Simulation summary

Q: What does HSE06 hybrid DFT give for orthorhombic MnPtTe2 (Pmma) (+2% uniaxial strain parallel to [100])?
A: The maximum site-projected spin moment is 4.178 μB.